Calculated properties

formula & symmetry & case & theory & remark & result \\
\hline
Mo & #229 & In_Mo at the 71° mixed 1/2⟨111⟩ dislocation, b = 1/2⟨111⟩, line direction ⟨111⟩, slip plane (110), defect spacing of 8.1 Å along the line & DFT (PBEsol) & - & shortest interatomic distance to In in the bulk crystal 2.77 Å; Löwdin charge of In in the bulk -0.80 e \\
extra In atom in FSG dielectric (SiOF) (7% F) & - & defect charge +1, energetically preferred site of each cell, arithmetic mean over cells & DFT (r2SCAN) & this method missed its lab check; the glass is a bond-switching model & distance from In to its nearest neighbor 2.73 Å \\